First-principles data

Compound	Symmetry	Case	Theory	Remark	Result
Sr2(CN2)Cl2	C2/m	-	GW (G₀W₀@r2SCAN)	-	computed min. direct gap 7.02 eV; quasiparticle residue at the top of the valence band 0.80; QP weight at the CBM 0.86; computed band gap with SOC 6.57 eV; computed smallest same-k valence-to-conduction gap with SOC 7.01 eV
Ir2WAl	P4/mmm	-	DFT-r2SCAN	-	absorption cross section per unit volume of a small sphere in water from 400 to 700 nm 9.2 μm²/μm³; absorption cross section per unit volume of a small sphere in water from 700 to 1350 nm 5.6 μm²/μm³
BaAuTe2	I-42d	-	r2SCAN+rVV10	-	real part of the dielectric function at 633 nm 6.4; imaginary part of the dielectric constant at a wavelength of 633 nm 5.5
Y3Mg4Pd4	Immm	-	DFT-r2SCAN	-	lightness (L*) 84; a* (CIELAB colour) 1; b* 10; metric chroma C*_ab 10
LaPt2InSi	P4/nmm	-	DFT-r2SCAN	-	elastic tensor component C11 171 GPa; elastic tensor component C12 94.6 GPa; elastic tensor component C13 117 GPa; elastic tensor component C33 164 GPa; elastic tensor component C44 51.2 GPa; elastic tensor component C66 25.6 GPa
Ba2PdPt4Sb3	P-4m2	-	DFT-r2SCAN	-	absorption cross section per unit volume of a small sphere in water from 400 to 700 nm 21 μm²/μm³; absorption cross section per unit volume of a small sphere in water from 700 to 1350 nm 8.6 μm²/μm³
Mn2CrGeS6	R3	-	DFT-r2SCAN	-	slope of ln(magnetic moment) vs. ln(volume) 0.61; modulus of hydrostatic compression 83.1 GPa
Co2PdGe2	P4/mbm	-	DFT-r2SCAN	-	absorption cross section per unit volume of a small sphere in water from 400 to 700 nm 16 μm²/μm³; absorption cross section per unit volume of a small sphere in water from 700 to 1350 nm 6.6 μm²/μm³
Ta3NiRu2	Cmmm	99Ru Mössbauer spectrum	DFT-r2SCAN	-	⟨δ⟩ relative to Ru metal 0.03 mm/s
Ca2Au3Ga5	Cmc21	-	DFT-r2SCAN	-	density of states at the Fermi level with spin-orbit coupling 0.34 per eV per atom
ScIrIn	P-62m	-	DFT-r2SCAN	-	worst-axis resistivity scaling figure of merit ρ_0 × λ 19.8 ×10⁻¹⁶ Ω m²
Ba2Pt2Zn	Fdd2	-	DFT-r2SCAN	-	computed band gap with SOC 0.00 eV
Pd8PtAs2	C2/m	-	DFT-r2SCAN	-	average volume per atom 15.3 Å³ per atom
VCo7	P-6m2	-	DFT-r2SCAN	-	bare Drude plasma energy 4.47 eV; lowest unscreened intraband plasma energy over electric-field directions 3.92 eV; lowest bulk plasmon energy 10.98 eV; Q_LSP (−ε′/ε″) at 633 nm 0.09; solar energy absorption of an opaque layer 33 %; luminous transmittance of a 10 nm thick film 10 %
Sc4Zr2N3S3	C2/c	-	DFT-r2SCAN	-	N(E_F) 0.26 per eV per atom
BaAl2Si2	Cmcm	-	DFT-r2SCAN	-	ε_2^inter(0.5 eV) 7.9; ε_2^inter(0.75 eV) 5.4; ε_2^inter(1 eV) 5.3; ε_2^inter(1.25 eV) 6.0; ε_2^inter(1.5 eV) 11; ε_2^inter(2 eV) 24
Ce2VWN6	P21/c	-	DFT-r2SCAN	-	density of states at the Fermi level with spin-orbit coupling 0.37 per eV per atom
RhI2Br	C2/m	-	r2SCAN+rVV10	-	computed smallest same-k valence-to-conduction gap with SOC 1.18 eV
NiCuAl2	P4/mmm	-	DFT-r2SCAN	metallic, and in good metals electrons carry most of the heat	Pugh ratio (K/G) 2.01; compressional wave velocity 6.61 km s⁻¹; shear sound velocity 3.61 km s⁻¹; average elastic wave velocity v_m 4.03 km s⁻¹; Debye temp. 520 K; minimum phonon thermal conductivity 1.4 W/(m K)
Ti2Zn5Al	Pbam	-	DFT-r2SCAN	-	absorption cross section per unit volume of a small sphere in water from 400 to 700 nm 18 μm²/μm³; absorption cross section per unit volume of a small sphere in water from 700 to 1350 nm 7.0 μm²/μm³
ordered Mg0.5Zn0.5SiO3	Pbca	-	DFT-r2SCAN	-	electron band mass 0.47 mₑ
Cs2CuF4	Cmce	-	r2SCAN+U	-	Cs 5p PDOS per atom integrated over occupied states 5.9; VBM-referenced center of mass of the occupied Cs 5p partial DOS -5.84 eV; Cu 3d PDOS per atom integrated over occupied states 9.1; VBM-referenced center of mass of the occupied Cu 3d partial DOS -2.55 eV; F 2p PDOS per atom integrated over occupied states 5.8; VBM-referenced center of mass of the occupied F 2p partial DOS -2.12 eV
NbFeRuZn	I-4m2	-	DFT-r2SCAN	-	net magnetic moment μ 0.00 μB per atom
Sr2CuAsP	Pmmn	-	r2SCAN+rVV10	-	reflectivity at 450 nm 37 %; reflectivity at 550 nm 28 %; reflectivity at 633 nm 22 %; reflectivity at 650 nm 21 %
Ca4Pt2Ag	R-3m	-	DFT-r2SCAN	-	reflectance dip wavelength 420 nm; minimum reflectance of the dip 31 %
Li4AgCl5	P3m1	-	DFT-r2SCAN	-	first-neighbor distance r(Li–Cl) 2.36 Å; first-neighbor distance r(Ag–Cl) 2.54 Å
Sc5As4Te	Immm	-	DFT-r2SCAN	-	electric field gradient V_zz at Te -6.16 ×10²¹ V/m²; Te quadrupolar asymmetry parameter η_Q 0.50
TiV4Si3	I4/mcm	-	DFT-r2SCAN	With all its spins parallel, the crystal lies 6.3 meV per spin above this order in r2SCAN, which is far less than in the model. So its spins don't follow the model, and none of these values can be relied on	T_N 324 K; MFA critical temperature T_c 481 K; Weiss temperature θ_W -462 K; magnon bandwidth 322 meV; speed of the fastest magnons 95 km s⁻¹; velocity of the slowest spin waves 73 km s⁻¹
Hf2FeRh	Fm-3m	-	DFT-r2SCAN	-	net magnetic moment μ 0.00 μB per atom
Sc6Co2As	Immm	-	DFT-r2SCAN	-	computed E_g 0.00 eV
ordered Ga0.25Al0.75P	P-43m	-	DFT-r2SCAN	-	B_0 90 GPa
Ti2CrIr2PdAl2	P-4m2	-	DFT-r2SCAN	-	electric field gradient V_zz at Ti -0.18 ×10²¹ V/m²; Ti quadrupolar asymmetry parameter η_Q 0.21; Ti quadrupolar coupling magnitude 1.06 MHz; highest NQR transition frequency for Ti 0.227 MHz; electric field gradient V_zz at Cr 0.80 ×10²¹ V/m²; Cr quadrupolar asymmetry parameter η_Q 0.00